DFT results

Task: estimate the LDA result for the (110) surface of VWPd4 (space group P4/mmm) (7.7 Å film).
Answer: work function 4.79 eV

Q: What does r2SCAN give for the (100) surface of ZrTaC2 (space group P4/nmm) (6.4 Å film)?
A: The work function is 3.60 eV.

Q: What does r2SCAN give for the NbZnGa(1 0 0) surface (space group P4/nmm, No. 129) (film thickness 5.5 Å)?
A: The work function is 4.51 eV.

Q: What does PBEsol give for the Nb2TiC3(0 1 0) surface (space group C2/m, No. 12) (film thickness 14.0 Å)?
A: The work function is 3.87 eV.

Q: What does LDA give for the (11-20) surface of CoNi2Cu (space group R-3m) (3.7 Å film) (remark: doubtful)?
A: The work function is 4.79 eV.

Task: estimate the LDA result for the SrPdSi(0 0 1) surface (space group P213, No. 198) (film thickness 6.5 Å).
Answer: work function 3.59 eV

Task: estimate the PBEsol result for the (010) surface of Cu2SnS3 (space group Imm2) (22.8 Å film).
Answer: work function 4.79 eV

Task: estimate the r²SCAN+SOC result for the TiV2WN2(1 0 0) surface (space group Imm2, No. 44) (film thickness 7.9 Å).
Answer: work function 3.65 eV